[DFT (PBEsol)] MgCdHg₂Te₄ [R3m]: calculated bandgap = 0.0 eV
[HISS] Cd₅OS₄ [I4̄m2], (100)-oriented surface, 4.1 Å film (remark: doubtful: the cells may differ in a second way, such as a distortion that only some of them made, so their differences needn't come from the stated change): calculated bandgap = 2.9 eV
[DFT (PBEsol)] CeRuSn [C2/m], (010)-oriented surface, 4.8 Å film: calculated bandgap = 0.0 eV
[r2SCAN meta-GGA] Y₂Se₃ [Fddd], (001)-oriented surface, 12.1 Å film: calculated bandgap = 2.1 eV
[r2SCAN+rVV10+SOC] CaScAu4 [P4/mmm]: calculated bandgap = 0.0 eV
[HSE06 hybrid DFT] Hf₃Zr₃AuSb₂ [P6̄2m], (101̄0)-oriented surface, 20.0 Å film: calculated bandgap = 0.0 eV
[r2SCAN meta-GGA] CoSn4 [P4/nbm]: calculated bandgap = 0.0 eV
[DFT (PBEsol)] MgOsO₄ [P2/c]: calculated bandgap = 0.0 eV